| formula | symmetry | case | method | result |
|---|---|---|---|---|
| RhPbP | P4/nmm, no. 129 | (001) surface | RPBE | C adsorption energy (RPBE) 3.86 eV; energy of adsorption of CH$_3$ (GGA-RPBE) 1.54 eV; relative adsorption energy E$_{ad}$(C) − E$_{ad}$(CH$_3$) at the RPBE level 2.33 eV |
| ScOs$_2$ | P6$_3$/mmc, no. 194 | (10$\bar{1}$2) surface | RPBE | C adsorption energy (RPBE) 1.33 eV |
| Pd$_6$Ga$_2$P | P$\bar{6}$2m, no. 189 | (11$\bar{2}$1) surface | RPBE | C adsorption energy (RPBE) 3.08 eV; energy of adsorption of CH$_3$ (GGA-RPBE) 0.79 eV; relative adsorption energy E$_{ad}$(C) − E$_{ad}$(CH$_3$) at the RPBE level 2.29 eV |
| ThPt$_6$B$_2$ | R$\bar{3}$m, no. 166 | (0001) surface | RPBE | C adsorption energy (RPBE) 3.78 eV; energy of adsorption of CH$_3$ (GGA-RPBE) 0.79 eV; relative adsorption energy E$_{ad}$(C) − E$_{ad}$(CH$_3$) at the RPBE level 2.99 eV |
| Sc$_2$Cu$_2$In | P4/mbm, no. 127 | (201) surface | RPBE | C adsorption energy (RPBE) 2.04 eV |
| RhAuZn$_2$ | P4/mmm, no. 123 | (111) surface | RPBE | C adsorption energy (RPBE) 3.70 eV; energy of adsorption of CH$_3$ (GGA-RPBE) 1.00 eV; relative adsorption energy E$_{ad}$(C) − E$_{ad}$(CH$_3$) at the RPBE level 2.70 eV |
| CoP | Pnma, no. 62 | (011) surface | RPBE | C adsorption energy (RPBE) 3.20 eV; energy of adsorption of CH$_3$ (GGA-RPBE) 0.36 eV; relative adsorption energy E$_{ad}$(C) − E$_{ad}$(CH$_3$) at the RPBE level 2.83 eV |